Ni4YSb2 [No. 140]
functional: r2SCAN meta-GGA
net magnetic moment μ: 0.00 μB/atom

Pt2Eu2O7 [No. 227]
functional: r2SCAN meta-GGA
shear modulus μ: 89 GPa
tensile modulus: 232 GPa

AuPt4Pd [No. 12]
functional: r2SCAN meta-GGA
calculated density: 19.24 g/cm^3
formation energy ΔEcp relative to the most competing phases: 20 meV atom⁻¹
E_coh: 5.06 eV/atom
DOS(EF): 1.39 per eV per atom

Cs2NiPt3Ge4 [P1]
functional: r2SCAN meta-GGA
K0: 74 GPa